First-principles data

PBEsol gives Ni2GaSb [Pmn21] a density of states N(E) averaged over approximately EF ± 0.2 eV of 0.317 states/eV per atom.
LDA predicts that a sheet of BeCl2 [P-3m1, no. 164] (layer number N = 1) has a CBM depth below vacuum of 1.60 eV.
PBE predicts that neutral antisite silicon on the tantalum sublattice (site 1 of 3) in TaSiC2 [P3m1, no. 156] (vs. pure elements, 36 atoms/cell) (remark: doubtful: it includes the strain energy of another functional's geometry) has a formation energy of 0.44 eV.
PBEsol predicts that the (10-10) surface of Al5GaN6 [P31m] (4.7 Å film) has a CBM depth below vacuum of 3.51 eV.
MACE-MPA-0 (machine-learned potential) predicts that Hf3Rh3SiGe2 [P-6] has a Debye temperature derived from elastic moduli of 341.5 K.
r2SCAN+rVV10 predicts that substitutional bismuth on the selenium site in SnWS3Se [P3m1, no. 156] (-1% biaxial strain in the (0001) plane, 1/4 doping) (remark: doubtful: it includes the strain energy of another functional's geometry) has a substitution energy of 2.34 eV.
PBEsol predicts that a (001) film of RuCoSi2 (with a thickness of about 9 Å) has a density of states N(E) averaged over approximately EF ± 0.2 eV of 0.475 states/eV per atom.
PBE+D3(BJ) predicts that a sheet of TaMoS2Se2 [Cm, no. 8] (layer number N = 1) has a mean nearest-neighbor separation of 2.467 angstrom, an out-of-plane distance between the outermost atoms of 3.461 angstrom, a cell length a of 3.308 angstrom and a cell parameter along the b axis of 5.717 angstrom.